First-principles data

Task: estimate the r2SCAN+rVV10 result for perovskite CaTiO$_3$ with 1 Ca replaced by Na and 1 O by F in a supercell of 8 formula units (lowest-energy configuration found, zero stress, space group Pm, pseudocubic axes with a ≤ b ≤ c) (remark: not checked against measurements; the perovskite cell's tilts and polarity may come from its cation order).
Answer: average bond angle at the anions bridging octahedra 154.1 ° and maximum deviation of the cell angles from 90° 0.9 °